First-principles data

| Formula | Symmetry | System | Functional | Remark | E_surf [J m-2] |
|---|---|---|---|---|---|
| Sc2Se3(001) slab | #70 | 22.8-Å-thick slab | N12 | doubtful: it includes the strain energy of another functional's geometry | 0.34 |
| ordered BeSe0.5Te0.5(110) slab | #122 | 11.4-Å-thick slab | r²SCAN | - | 0.48 |
| LaRh2NiGa4(10-10) slab | #166 | 6.0-Å-thick slab | GGA-PBEsol | - | 1.65 |
| BaPtIn3(100) slab | #129 | 7.2-Å-thick slab | HSE12s | doubtful: it includes the strain energy of another functional's geometry | 0.72 |
| MoFe2B4(001) slab | #71 | 12.5-Å-thick slab | PET-OMat-S (machine-learned potential) | - | 2.39 |
| BaCuSF(100) slab | #129 | 16.1-Å-thick slab | HSE | - | 0.46 |
| CuGe2As3(100) slab | #44 | 5.9-Å-thick slab | LDA | - | 0.77 |
| TaCoNi2(100) slab | #119 | 5.4-Å-thick slab | SevenNet-l3i5 (machine-learned potential) | - | 2.16 |
| Ti3NSe(110) slab | #63 | 9.2-Å-thick slab | GGA-PBEsol | - | 1.88 |
| BaPt4B4(001) slab | #87 | 5.3-Å-thick slab | HISS | doubtful: it includes the strain energy of another functional's geometry | 1.42 |
| LaYAu4(110) slab | #123 | 10.6-Å-thick slab | r2SCAN+rVV10 | - | 1.01 |
| Au3Sb2(010) slab | #72 | 5.7-Å-thick slab | HSE | doubtful: it includes the strain energy of another functional's geometry | 0.49 |